Al2BiO6Sc (P-3m1)
functional: DFT-r2SCAN
hole effective mass m_h* harmonically averaged over directions: 1.332 m0

HfO8Zr3 (P-42m), under biaxial strain of +1% in the (001) plane
functional: HSE06@PBE
theoretical bandgap: 5.97 eV

As2Ba4O (I4/mmm), constrained to the Ba4Sb2O lattice
functional: PET-OMat-S+D3(BJ) (machine-learned potential)
arithmetic mean of the Voigt and Reuss shear moduli: 18.83 GPa
Young's modulus (Voigt–Reuss–Hill average): 45.81 GPa
elastic stiffness constant C11: 64.52 GPa
elastic stiffness constant C12: 11.14 GPa
elastic stiffness constant C13: 12.30 GPa
elastic stiffness constant C33: 44.84 GPa

AuCl2Li (P3m1)
functional: DFT-PBE
lowest zone-center optical phonon frequency (negative if imaginary): -78.53 cm⁻¹